{"compound": "Ag1 F6 O2", "space_group": "P-1", "system": "external pressure of 1 GPa", "method": "r²SCAN+D3(BJ)", "volume [Å³/atom]": 12.3}